Simulation summary

formula  case  functional  remark  result
the reaction HCOOH* → HCO* + OH* on Ru(10-15) precovered with 5.9 C2H5 per nm²  1.35 nm² cell  rev-vdW-DF2  this method missed its lab check on clean surfaces' barriers; the layer rearranges into a higher form than its reference, and a lower one may exist; the layer rearranges into a lower form than its reference; the layer has a lower arrangement that the search missed; the barrier may be too high, as the path starts above the reactants' lowest state; the search may have missed a lower arrangement of the layer  reverse barrier referenced to the products adsorbed separately 1.39 eV
CH3CH2I* → C2H5* + I* on Mo(110) precovered with 5.3 I/nm²  in-plane cell area 1.12 nm²  RPBE//rev-vdW-DF2  the layer rearranges into a higher form than its reference, and a lower one may exist  reverse barrier referenced to the products adsorbed separately 1.26 eV
step HI* → H* + I* on the Si-terminated NiSi2(111) surface with an I precoverage of 6.9 nm⁻²  in-plane cell area 1.15 nm²  RPBE//rev-vdW-DF2  -  reverse barrier referenced to the products adsorbed separately 1.23 eV
N2H4* dissociation to 2 NH2* on the Ir(211) surface covered with 9.1 NH per nm²  in-plane cell area 1.09 nm²  rev-vdW-DF2  this method missed its lab check on clean surfaces' barriers; the layer rearranges into a higher form than its reference, and a lower one may exist; the barrier may be too high, as the path starts above the reactants' lowest state; the saddle has no imaginary mode on a rigid slab; the barrier may be too low, as DFT didn't follow the whole path  reverse barrier referenced to the products adsorbed separately 2.01 eV
the reaction SiH2Cl2* → SiHCl2* + H* on Si-terminated Mo3Si(110) precovered with 7.4 Br per nm²  1.35 nm² cell  RPBE//rev-vdW-DF2  an adsorbed state may be short-lived; the saddle has no imaginary mode on a rigid slab; the layer rearranges into a higher form than its reference, and a lower one may exist  reverse barrier referenced to the products adsorbed separately 0.23 eV
dissociation of adsorbed SiH3Cl into SiH2Cl* and H* on the Ru/Si-terminated (110) surface of CsCl-type RuSi at an extra Si precoverage of 14.4 nm⁻²  in-plane cell area 0.97 nm²  r²SCAN+rVV10//rev-vdW-DF2  the same calculation in rev-vdW-DF2 missed its lab check on clean surfaces' barriers; the surface itself rearranges  reverse barrier referenced to the products adsorbed separately 1.06 eV
reaction Si2H6* → 2 SiH3* on Ni/Si-terminated NiSi(111) precovered with 1.3 iPr-amd per nm²  1.54 nm² cell, iPr-amd: N,N'-diisopropylacetamidinate  RPBE//rev-vdW-DF2  -  reverse barrier referenced to the products adsorbed separately 1.97 eV
reaction Si3H8* + Cl* → SiH3SiH2SiH2* + HCl* on Si-terminated PtSi(011) (axes b < a < c) precovered with 6.3 Cl per nm²  in-plane cell area 1.58 nm²  r²SCAN+rVV10//rev-vdW-DF2  the same calculation in rev-vdW-DF2 missed its lab check on clean surfaces' barriers  reverse barrier referenced to the products adsorbed separately 1.46 eV; transition-state destabilisation relative to the clean surface, both energies referenced to the gas (positive = less stable) 2.02 eV
SiH3CH3(ads) → SiH2CH3(ads) + H(ads) on MoSi2(112) (tetragonal, Si termination, F precoverage 16.9 nm⁻²)  in-plane cell area 1.24 nm²  RPBE//rev-vdW-DF2  the surface itself rearranges; the layer rearranges into a higher form than its reference, and a lower one may exist; an adsorbed state may be short-lived; the layer has a lower arrangement that the search missed; may include a further rebuilding of the surface; only an estimate, as no saddle converged  reverse barrier referenced to the products adsorbed separately 0.85 eV
Si3H8* → SiH3SiH2SiH2* + H* step on Co/Si-terminated CoSi(100) carrying 2.6 preadsorbed acetylacetonate (acac) ligands per nm²  1.56 nm² cell, acac: acetylacetonate  rev-vdW-DF2  this method missed its lab check on clean surfaces' barriers  reverse barrier referenced to the products adsorbed separately 0.61 eV; apparent activation barrier, referenced to the gas-phase reactant -0.88 eV
the reaction HCHO* → HCO* + H* on Rh(111) precovered with 9.9 CO per nm²  1.01 nm² cell  RPBE//rev-vdW-DF2  the barrier may be too high, as the path starts above the reactants' lowest state  reverse barrier referenced to the products adsorbed separately 0.83 eV; transition-state destabilisation relative to the clean surface, both energies referenced to the gas (positive = less stable) 1.21 eV
reaction SiH2I2* → SiHI2* + H* on Si-terminated IrSi(011) (axes b < a < c) precovered with 7.6 Si per nm²  in-plane cell area 1.57 nm²  RPBE//rev-vdW-DF2  -  reverse barrier referenced to the products adsorbed separately 1.96 eV; apparent activation barrier, referenced to the gas-phase reactant 0.55 eV
OH* to H* + O* step over Si-terminated tetragonal WSi2(112) pre-covered by O at 14.5 per nm²  in-plane cell area 1.24 nm²  RPBE//rev-vdW-DF2  the surface itself rearranges; the layer rearranges into a lower form than its reference; the layer rearranges into a higher form than its reference, and a lower one may exist; the layer has a lower arrangement that the search missed; may include a further rebuilding of the surface  reverse barrier referenced to the products adsorbed separately 2.10 eV
reaction Si2H6* → SiH3SiH2* + H* on Si-terminated MnP-type RhSi(011) (axes b < a < c) precovered with 4.4 PF3 per nm²  in-plane cell area 1.58 nm²  RPBE//rev-vdW-DF2  an adsorbed state may be short-lived  reverse barrier referenced to the products adsorbed separately 0.32 eV
the reaction N(CH3)2* → CH3NCH2* + H* on Al-terminated Al3Ti(110) precovered with 11.4 C per nm²  1.4 nm² cell  r²SCAN+rVV10//rev-vdW-DF2  the same calculation in rev-vdW-DF2 missed its lab check on clean surfaces' barriers; the surface itself rearranges; the barrier may be too high, as the path starts above the reactants' lowest state; may include a further rebuilding of the surface  reverse barrier referenced to the products adsorbed separately 0.98 eV
the reaction Al(CH3)3* → Al(CH3)2* + CH3* on Al-terminated γ-TiAl(110) precovered with 4.4 N(CH3)2 per nm²  1.37 nm² cell  rev-vdW-DF2  this method missed its lab check on clean surfaces' barriers; the layer rearranges into a higher form than its reference, and a lower one may exist; the saddle has no imaginary mode on a rigid slab  reverse barrier referenced to the products adsorbed separately 1.36 eV
reaction NiCl2* + H* → NiCl* + HCl* on Ni-terminated δ-Ni2Si(100) (axes b < a < c) precovered with 11.5 H per nm²  in-plane cell area 1.05 nm²  optB88-vdW//rev-vdW-DF2  the same calculation in rev-vdW-DF2 missed its lab check on clean surfaces' barriers; an adsorbed state may be short-lived; the layer rearranges into a higher form than its reference, and a lower one may exist; the path's real top is probably higher; only an estimate, as no saddle converged  reverse barrier referenced to the products adsorbed separately 0.74 eV
the reaction HI* → H* + I* on Si-terminated TaSi2(10-12) precovered with 7.9 Si per nm²  1.53 nm² cell  r²SCAN+rVV10//rev-vdW-DF2  the same calculation in rev-vdW-DF2 missed its lab check on clean surfaces' barriers; the surface itself rearranges  reverse barrier referenced to the products adsorbed separately 1.32 eV
HCl(ads) → Cl(ads) + H(ads) on Al/Rh-terminated RhAl(110) with a preadsorbed Cl coverage of 6.9 nm⁻²  in-plane cell area 1.01 nm²  rev-vdW-DF2  this method missed its lab check on clean surfaces' barriers  reverse barrier referenced to the products adsorbed separately 1.14 eV
reaction SiH2I2* → SiHI2* + H* on Si-terminated CoSi2(111) precovered with 2.7 Me-amd per nm²  1.49 nm² cell, Me-amd: N,N'-dimethylacetamidinate  r²SCAN+rVV10//rev-vdW-DF2  the same calculation in rev-vdW-DF2 missed its lab check on clean surfaces' barriers; the layer rearranges into a lower form than its reference; the layer rearranges into a higher form than its reference, and a lower one may exist; the layer has a lower arrangement that the search missed; the barrier may be too low, as DFT didn't follow the whole path  reverse barrier referenced to the products adsorbed separately 1.25 eV
SiH3CH3* → SiH2CH3* + H* on Si-terminated C54-TiSi2(111) with 5.9 I/nm² preadsorbed  in-plane cell area 1.36 nm²  optB88-vdW//rev-vdW-DF2  the same calculation in rev-vdW-DF2 missed its lab check on clean surfaces' barriers; the surface itself rearranges; the layer has a lower arrangement that the search missed; the layer rearranges into a higher form than its reference, and a lower one may exist  reverse barrier referenced to the products adsorbed separately 0.83 eV
the reaction Co(CO)2* → Co(CO)* + CO* on Al/Co-terminated CoAl(110) precovered with 6.6 CO per nm²  0.91 nm² cell  r²SCAN+rVV10//rev-vdW-DF2  the same calculation in rev-vdW-DF2 missed its lab check on clean surfaces' barriers; the energy of spin polarization is rev-vdW-DF2's; the slab's lower magnetic state isn't used  reverse barrier referenced to the products adsorbed separately 0.82 eV; transition-state destabilisation relative to the clean surface, both energies referenced to the gas (positive = less stable) 1.60 eV
the reaction Si3H8* + I* → SiH3SiH2SiH2* + HI* on Si-terminated NbSi2(10-12) precovered with 5.2 I per nm²  1.53 nm² cell  rev-vdW-DF2  this method missed its lab check on clean surfaces' barriers; the layer rearranges into a higher form than its reference, and a lower one may exist; the barrier may be too high, as the path starts above the reactants' lowest state; the surface itself rearranges  reverse barrier referenced to the products adsorbed separately 1.40 eV